When AgMgSe2O6 [C2/m] (-1.2% [100] uniaxial strain) is calculated with SCAN, the near-Fermi-level density of states (DOS, window half-width ≈ 0.2 eV) is 0.244 states/eV per atom.